Calculated properties

r²SCAN+rVV10 gives AgBa2Te (Cmcm, No. 63) a Te 5p orbital occupancy per atom of 5.4 and an EF-referenced center of mass of the occupied Te 5p partial DOS of -3.26 eV.